DFT results

- Mn2GeS4 (No. 121): PBEsol (remark: without LO-TO splitting) maximum zone-center phonon frequency (no LO-TO splitting) 359 cm-1
- VWSe3Te (No. 156), cell parameters taken from TaWSe3Te: r2SCAN+D3(BJ) density of states within about 0.2 eV of the Fermi energy 0.100 states/eV per atom, spin polarization near the Fermi level 5.72 %, maximum atom-resolved spin moment 1.108 μB